PtCl2(CO)2 adsorbed on Si-terminated PtSi(011) (axes b < a < c) precovered with 3.8 CH3 per nm², slab area 1.58 × 10⁻¹⁴ cm² per cell by rev-vdW-DF2 (remark: the layer rearranges into a higher form than its reference, and a lower one may exist; an adsorbed state may be short-lived; it may split as it lands) -> minimum bond length from adsorbed-species platinum to surface silicon 2.44 Å, shortest Pt-Pt bond length at the adsorbate/surface interface 2.78 Å, minimum bond length from adsorbed-species carbon to surface silicon 1.92 Å, minimum bond length from adsorbed-species chlorine to surface platinum 2.69 Å, longest Pt-C bond length in the adsorbate 2.08 Å, longest C-O bond length in the adsorbate 1.19 Å